Computed values

Task: estimate the r2SCAN meta-GGA result for Mg4La3 (space group I4/mmm).
Answer: cell volume per atom 29.3 A^3/atom

Q: What does rigid-ion Morse (force field) give for Ba2Sr3CaO6 (space group C2)?
A: The cell volume per atom is 17.6 A^3/atom.

Task: estimate the MACE-MPA-0 (machine-learned potential) result for La6NbO12 (space group R-3).
Answer: cell volume per atom 16.3 A^3/atom

Task: estimate the PET-OMAD-S (machine-learned potential) result for In3AlSb3As (space group Pm).
Answer: cell volume per atom 31.5 A^3/atom

Task: estimate the HSE06 hybrid DFT result for Cs4TeSSe4 (space group Cm).
Answer: cell volume per atom 40.6 A^3/atom

Task: estimate the r2SCAN meta-GGA result for LiSr2RuO6 (space group I4/m).
Answer: cell volume per atom 11.9 A^3/atom

Q: What does HSE06 hybrid DFT give for Mg3HgSe3Te (space group Pm)?
A: The cell volume per atom is 28.7 A^3/atom.

Q: What does r2SCAN meta-GGA give for Ga4Bi3SbS8 (space group R-3m)?
A: The cell volume per atom is 23.3 A^3/atom.

Q: What does r²SCAN+rVV10 give for AlB4P3Sb2 (space group R3m)?
A: The cell volume per atom is 15.9 A^3/atom.

Task: estimate the MACE-MPA-0 (machine-learned potential) result for Pd4Au3 (space group Immm).
Answer: cell volume per atom 16.6 A^3/atom

Q: What does r2SCAN meta-GGA give for TiPtS4 (space group I4_1md)?
A: The cell volume per atom is 19.1 A^3/atom.

Q: What does PET-OMat-S (machine-learned potential) give for Sc2Ni4Pt4ZnAu (space group Pmm2)?
A: The cell volume per atom is 15.1 A^3/atom.

Task: estimate the r²SCAN+D3(BJ) result for TaPdTe5 (space group Cmcm).
Answer: cell volume per atom 27.8 A^3/atom

Task: estimate the HSE06 hybrid DFT result for Rh3Pb (space group Fmmm).
Answer: cell volume per atom 15.5 A^3/atom

Task: estimate the MACE-MPA-0 (machine-learned potential) result for SrIrZnSn (space group R3m).
Answer: cell volume per atom 24.8 A^3/atom

Q: What does r2SCAN meta-GGA give for RbBeCl3 (space group Cmc2_1)?
A: The cell volume per atom is 26.8 A^3/atom.

Q: What does DFT (PBEsol) give for TaW2Co12 (space group I4/m)?
A: The cell volume per atom is 11.2 A^3/atom.

Q: What does r²SCAN+D3(BJ) give for Al2Ga4SeS5 (space group Cm)?
A: The cell volume per atom is 22.1 A^3/atom.

Task: estimate the MACE-MPA-0+D3(BJ) (machine-learned potential) result for La2WN4 (space group Fddd).
Answer: cell volume per atom 16.9 A^3/atom

Q: What does N12 give for Fe3Co3NiPt (space group C2/m)?
A: The cell volume per atom is 11.5 A^3/atom.

Q: What does r2SCAN meta-GGA give for Mg3In2Ga (space group Cmmm)?
A: The cell volume per atom is 21.3 A^3/atom.

Q: What does r2SCAN meta-GGA give for AgCu5Zn4 (space group P4/mmm)?
A: The cell volume per atom is 12.8 A^3/atom.

Task: estimate the r2SCAN meta-GGA result for ordered InP0.8Sb0.2 (space group I-4).
Answer: cell volume per atom 27.4 A^3/atom

Task: estimate the DFT (PBEsol) result for Pd2CdIn5 (space group Amm2).
Answer: cell volume per atom 20.5 A^3/atom